First-principles data

hexagonal CrSi$_2$ (space group P6$_2$22), C40 structure, in shear on (11-21) along [1-100], other stresses relaxed
functional: r2SCAN
distance between the Cr-Si neighbours that the load stretches most (at 0% shear strain): 2.518 Å
distance between the Cr-Si neighbours that the load stretches most (at 1.4% shear strain): 2.538 Å
distance between the Cr-Si neighbours that the load stretches most (at 3.5% shear strain): 2.569 Å
distance between the Cr-Si neighbours that the load stretches most (at 7% shear strain): 2.631 Å
distance between the Cr-Si neighbours that the load stretches most (at 10.5% shear strain): 2.702 Å
distance between the Cr-Si neighbours that the load stretches most (at 14% shear strain): 2.786 Å